LDA run on Sn3SiGeC3 [P3m1] (remark: doubtful: it includes the strain energy of another functional's geometry) finished: energy of mixing from Sn3SiGe4 and Sn3SiC4 in the P3m1 structure = -166.4 meV/atom